Calculated properties

With r2SCAN+rVV10, we obtain for H₂S adsorbed on amorphous HfO₂ (F: 6.7 nm⁻²) (associative (non-dissociative) adsorption at 0.84 nm⁻²) (remark: one small patch, and a learned potential made the glass; the surface is metastable, as it has a lower form) a net Bader charge of the adsorbate of 0.11 e and a vacuum level shift upon adsorption of -0.45 eV. Calculations on a Zn atom (bonded to 4 O; 2.77 Å from the defect) at an O vacancy holding one H (charge -1; as H on metal; the missing O was bonded to 2 In and 2 Zn; nearest metals Ga at 1.6 Å, In at 1.6 Å, Zn at 2.1 Å, Ga at 3.2 Å and Zn at 3.4 Å) in amorphous InGaZnO_x (In/Ga/Zn molar ratio 3/1/1) with LAK on r2SCAN geometries (remark: such values missed their lab check; a learned potential made the glass; it may ionize in a larger cell; metals trap two of the electrons, and in HSE06 such forms are almost never as stable as charge +1) yield a zinc-67 quadrupolar coupling C_Q of 31.6 MHz. With ωB97M-V//ωB97X-D3(BJ), we obtain for the gas-phase dissociative electron attachment e⁻ + MoO2EtCl → MoO2Et + Cl⁻ (remark: not checked against measurements) a 0 K thermochemical limit for the reaction of 0.64 eV. With LDA, we obtain for polar orthorhombic Hf₀.₅Zr₀.₅O₂ (space group Pca2_1) with 6.25% of the cations replaced by Ca and 6.25% by W (fully relaxed Hf₁₄Zr₁₄Ca₂W₂O₆₄ supercell, one special quasi-random structure) (remark: not checked against measurements) a bulk modulus (Voigt–Reuss–Hill average) of 217 GPa and a modulus of rigidity (Hill average) of 107 GPa. With a collision-limit estimate on ωB97M(2)//PBE0-D3(BJ), we obtain for the gas-phase reaction SiH2(py) → SiH2 + pyridine (py: pyridine) (remark: not checked against measurements) an upper-limit estimate of log10(k∞ / s⁻¹) at T = 200 °C of 3.5, an upper-limit estimate of log10(k∞ / s⁻¹) at T = 300 °C of 5.9 and an upper-limit estimate of log10(k∞ / s⁻¹) at T = 400 °C of 7.6. Calculations on an O atom (bonded to 1 In and 3 Zn; 3.05 Å from the defect) at an O vacancy holding one H (charge +1; as H on metal; the missing O was bonded to 3 In and 1 Zn; nearest metals Zn at 1.9 Å, In at 2.2 Å, In at 2.6 Å, In at 2.7 Å and Zn at 2.7 Å) in amorphous InZnO_x (In/Zn = 1/1) with HSE06 on r2SCAN geometries (remark: such values missed their lab check; a learned potential made the glass) yield an electric quadrupole coupling constant C_Q of the O-17 nucleus of 4.40 MHz. With PBE0-D3(BJ), we obtain for gaseous InF2 a coordination bond length In-F, central atom to ligand of 1.957 Å, an intrinsic atomic orbital charge on the central In of 1.17 e and a q(In) of the central atom from Bader analysis of 1.41 e. Calculations on the gas-phase reaction Ta(GeH3)Cl4 → TaCl4 + GeH3 with ωB97M(2)//PBE0-D3(BJ) (remark: not checked against measurements) yield a bond dissociation energy at 298 K (as an enthalpy) of 180.7 kJ/mol. With r2SCAN on HSE06 geometries, we obtain for a Ta interstitial defect (Taᵢ) in c-silicon (charge +2, spin 3/2, about Td symmetry, nucleus: Si with 4 Si at 2.35 to 2.44 Å and 1 Ta at 2.79 Å, 2.79 Å from the atom with the most spin, mean of 6 alike) (remark: sensitive to the k-mesh; the isotropic part lacks core polarization) a ²⁹Si a_iso of -4.62 MHz and an axial component b of the ²⁹Si hyperfine tensor (A∥ = a + 2b) of -4.74 MHz. With PBEsol, we obtain for the band of the symmetric C-H stretch of CH2 bonded to C and N (one mode per cell) at the reacting site after the step O-H* + O-Hf(NEtMe)3* → (O)2Hf(NEtMe)2* + HNEtMe (earlier: Hf(NEtMe)4 binds at O-H and loses NEtMe as HNEtMe) on amorphous SiO₂ surface with 4.1 OH groups per nm² (1.5 nm² per periodic cell) (remark: not checked against measurements; one small patch, and a learned potential made the glass; the product may have lower forms; rough, from few k-points) an integrated IR absorption intensity per cell, summed over both in-plane polarisations of 25 km/mol. With scalar-relativistic PBE0, we obtain for the titanium–rubidium neutral-atom pair in isolation (pair energy minus the sum of the isolated-atom energies, lowest state found) (remark: not checked against measurements) an interatomic potential at 0.6 Å of 811.8 eV, an interatomic potential at 0.7 Å of 501.5 eV, an interatomic potential at 0.8 Å of 317.2 eV, an interatomic potential at 0.9 Å of 202.0 eV, an interatomic potential at 1 Å of 131.8 eV and an interatomic potential at 1.1 Å of 87.81 eV. With r2SCAN with half a core hole, we obtain for an O atom (neighbours Zn at 1.86 Å (which has 4 O), In at 2.08 Å (6 O), In at 2.08 Å (6 O)) in amorphous InGaZnO₄ quenched at 270 K/ps (defect-free, melt-quenched sample 2, broadened by 1 eV, energy scale aligned to the experimental peak of ZnO) (remark: not checked against measurements; a learned potential made the glass) an O K-edge XAS peak cross-section (1st of 3 peaks) of 0.90 Mb, a cross section at the 2nd of 3 maxima in the O K-edge NEXAFS of 0.89 Mb and an O K-edge NEXAFS cross section at the 3rd of 3 maxima of 0.72 Mb. Calculations on a Mg dopant on an Al site complexed with a vacancy on the O sublattice (Mg_Al–V_O) in alpha-alumina (charge 0, spin 1/2, about C1 symmetry, nucleus: Mg with 5 O at 1.94 to 2.08 Å, part of the defect, 3.28 Å from the atom with the most spin) with r2SCAN on HSE06 geometries (remark: the isotropic part lacks core polarization) yield an isotropic hyperfine constant a(²⁵Mg) of -19.9 MHz and a ²⁵Mg axial hyperfine parameter b (A∥ = a + 2b) of -2.22 MHz. With ωB97X-D3(BJ), we obtain for gaseous Si(CH2tBu)Cl3⁺ (doublet, cation of: trichloro(neopentyl)silane) a zero-point vibrational energy of 4.207 eV. Calculations on Ni diffusion along the Σ5 (210)[001] symmetric tilt grain boundary in fcc Cu with RPBE (remark: the same calculation in r2SCAN missed its lab check; may depend on the cell's width) yield an Em of the substitutional Ni–Cu vacancy pair along [001] of 0.41 eV. Calculations on hydrolytic B-O cleavage of B(OH)₂-OSi(OH)₃ (a cluster representing borosilicate glass) by aqueous acid (H₃O⁺) (1 further explicit water, etchant at 1 mol/L, associative path) with DLPNO-CCSD(T)/CBS//B3LYP-D4 plus ωB97M-V/SMD solvation (remark: this method missed its lab check; the change with temperature is unreliable; with so few waters the separated reactants lie too high, so the etchant seems too reactive) yield a log₁₀(k_TST/s⁻¹) per bond (80 °C, [etchant] = 1 M) of -0.2 and a log₁₀(k_TST/s⁻¹) per bond (160 °C, [etchant] = 1 M) of 0.7.